Simulation summary

CuLiO2 (C2/m), P = 5 GPa
functional: GW (G0W0@LDA)
calculated lowest direct bandgap: 1.985 eV